Calculated properties

1. methyl-functionalized amorphous SiO2 (model of SiOCH) with 2.8 Si-CH3/nm² and 1.4 OH/nm², reaction O-H* + HfCl4 → O-HfCl3* + HCl at a full inhibitor layer of bis(dimethylamino)dimethylsilane (bound by SiMe2(NMe2)2 + H* → SiC4H12N* + C2H7N; 0.7 per nm²), 1.45 nm² cell, gas at 10 Pa: transition-state theory on ωB97M-V//r2SCAN+rVV10 (remark: not checked against measurements; one patch of a glass that a learned potential made; the slab may have a lower form; with estimated vibrations) log10 of net reaction events per site per second at 150 °C, disregarding competing reactions -1.9, log10 of net reaction events per site per second at 250 °C, disregarding competing reactions -1.6, log10 of net reaction events per site per second at 350 °C, disregarding competing reactions -1.3
2. a-Si3N4 surface bearing 4.3 NH2 groups and 4.3 NH groups per nm², reaction NH2* + BuCCH → C6H9* + NH3 (BuCCH = 1-hexyne), 1.16 nm² cell, gas at 10 Pa: transition-state theory on r2SCAN+rVV10 (remark: this method missed its lab check on sticking probabilities; its edge-sharing tetrahedra may be unusually reactive; one patch of a glass that a learned potential made; the slab has a lower form; with estimated vibrations) log10 of net reaction events per site per second at 150 °C, disregarding competing reactions -16.0, log10 of net reaction events per site per second at 250 °C, disregarding competing reactions -13.1, log10 of net reaction events per site per second at 350 °C, disregarding competing reactions -11.2, log10 of net reaction events per site per second at 450 °C, disregarding competing reactions -9.7
3. bare Mo(110), reaction Mo(MeCp)(CO)2(NO) → Mo(MeCp)(CO)2* + NO* (Mo(MeCp)(CO)2(NO) = dicarbonyl(methylcyclopentadienyl)(nitrosyl)molybdenum), 1.12 nm² cell, gas at 10 Pa: transition-state theory on r2SCAN+rVV10 (remark: this method missed its lab check on sticking probabilities; the adsorbed molecule has a nearly broken bond; the product can fall back, so it assumes a further step that takes 1 s; with estimated vibrations) log10 of net reaction events per site per second at 150 °C, disregarding competing reactions -16.9, log10 of net reaction events per site per second at 250 °C, disregarding competing reactions -13.7, log10 of net reaction events per site per second at 350 °C, disregarding competing reactions -11.5, log10 of net reaction events per site per second at 450 °C, disregarding competing reactions -10.0
4. Ru (0001), bare, reaction Ru(EtCp)2 → C14H17Ru* + H* (by C-H scission; Ru(EtCp)2 = bis(ethylcyclopentadienyl)ruthenium) at a full inhibitor layer of ethanol (bound by EtOH → C2H5O* + ½ H2; 5.7 per nm²), 1.57 nm² cell, gas at 10 Pa: transition-state theory on rev-vdW-DF2//r2SCAN+rVV10 (remark: not checked against measurements; assumes that the H is carried off; the inhibitors move aside, over an unknown barrier; with estimated vibrations) log10 of net reaction events per site per second at 150 °C, disregarding competing reactions -11.1, log10 of net reaction events per site per second at 250 °C, disregarding competing reactions -9.3, log10 of net reaction events per site per second at 350 °C, disregarding competing reactions -8.0
5. O-covered TiN(111) (1 ML O in the sites the next N layer would occupy), 1/3 of the O carrying H, reaction O-H* + AlMe2(OiPr) → O-AlMe2* + iPrOH (AlMe2(OiPr) = isopropoxodimethylaluminium), 0.93 nm² cell, gas at 10 Pa: transition-state theory on optB88-vdW//r2SCAN+rVV10 (remark: r2SCAN+rVV10 missed its lab check on sticking probabilities; an upper limit; no saddle was found; with estimated vibrations) log10 of net reaction events per site per second at 150 °C, disregarding competing reactions 4.4, log10 of net reaction events per site per second at 250 °C, disregarding competing reactions 4.3, log10 of net reaction events per site per second at 350 °C, disregarding competing reactions 4.3, log10 of net reaction events per site per second at 450 °C, disregarding competing reactions 4.2
6. amorphous Al2O3 with 7.2 OH per nm², reaction O-H* + MoOCl4 → O-MoOCl3* + HCl at a full inhibitor layer of butylphosphonic acid (bound by BuPO3H2 + OH* → PC4H10O3* + H2O; 5.4 per nm²), less one molecule per cell,, 1.11 nm² cell, gas at 10 Pa: transition-state theory on r2SCAN+rVV10 (remark: not checked against measurements; from a constrained structure, not a true saddle; one patch of a glass that a learned potential made; the reference layer relaxed to a lower form; the slab has a lower form; the true top may be higher; with estimated vibrations) log10 of net reaction events per site per second at 250 °C, disregarding competing reactions -8.1, log10 of net reaction events per site per second at 400 °C, disregarding competing reactions -6.4, log10 of net reaction events per site per second at 550 °C, disregarding competing reactions -5.3
7. amorphous HfO2 with 6.7 OH per nm², reaction O-H* + HfCp2Cl2 → O-Hf(C5H5)2Cl* + HCl (HfCp2Cl2 = dichlorobis(cyclopentadienyl)hafnium) at a full inhibitor layer of aniline (bound by aniline + OH* → C6H6N* + H2O; 4.2 per nm²), 1.19 nm² cell, gas at 10 Pa: transition-state theory on optB88-vdW//r2SCAN+rVV10 (remark: not checked against measurements; from a constrained structure, not a true saddle; one patch of a glass that a learned potential made; the final products' energy is unknown; with estimated vibrations) log10 of net reaction events per site per second at 150 °C, disregarding competing reactions -45.0, log10 of net reaction events per site per second at 250 °C, disregarding competing reactions -36.5, log10 of net reaction events per site per second at 350 °C, disregarding competing reactions -30.7
8. a-TiO2 slab with 4.1 surface OH per nm², reaction O-H* + Ru(tmm)(CO)3 → O-Ru(CO)3(tmm·H)* (Ru(tmm)(CO)3 = tricarbonyl(trimethylenemethane)ruthenium) at a full inhibitor layer of trimethoxy(propyl)silane (bound by Si(nPr)(OMe)3 + H* → SiC5H13O2* + CH4O; 2.0 per nm²), less one molecule per cell,, 1.46 nm² cell, gas at 10 Pa: transition-state theory on HSE06-D3(BJ)//r2SCAN+rVV10 (remark: not checked against measurements; one patch of a glass that a learned potential made; the product can fall back, so it assumes a further step that takes 1 s; with estimated vibrations) log10 of net reaction events per site per second at 150 °C, disregarding competing reactions -7.2, log10 of net reaction events per site per second at 250 °C, disregarding competing reactions -7.9, log10 of net reaction events per site per second at 350 °C, disregarding competing reactions -8.9